Computed values

An Al atom (bonded to 4 O at 1.80 to 2.18 Å and 1 S at 2.33 Å; bonded to the added S; 1.5 Å into the amorphous Al2O3 from the interface) at an O vacancy with added S (charge 0; 0.4 Å into the amorphous Al2O3 from the interface) in a stack of amorphous Al2O3 film on amorphous In3GaZn2O8 was studied in PBEsol ΔSCF on HSE06 geometries (remark: atoms' shifts narrowly missed their lab check; one small model of the interface; includes a wider rearrangement of the stack; the frozen core made Al's shifts 12% off in test molecules), where its core-level shift (CLS) of Al 2p from its mean binding energy inside the pristine (defect-free) amorphous Al2O3 equals 0.33 eV, its Al 2p core-level shift in the initial-state approximation, relative to the average for atoms inside the amorphous Al2O3 in the absence of the defect equals 0.62 eV and its core-hole relaxation contribution to the Al 2p chemical shift vs. the defect-free a-Al2O3 interior average equals -0.29 eV.
Within HSE06 ΔSCF, an Al atom (bonded to 4 O at 1.70 to 1.94 Å; 3.1 Å from the defect's centre; 0.3 Å into the amorphous InGaZn4O7 from the interface) at an O vacancy (charge +2; 1.0 Å into the amorphous InGaZn4O7 from the interface) in a stack of amorphous Al2O3 film on amorphous InGaZn4O7 (remark: atoms' shifts narrowly missed their lab check; one small model of the interface; includes a wider rearrangement of the stack; the frozen core made Al's shifts 12% off in test molecules) is found to have a ΔE_B(Al 2p) relative to the same atom in the defect-free system of 0.45 eV.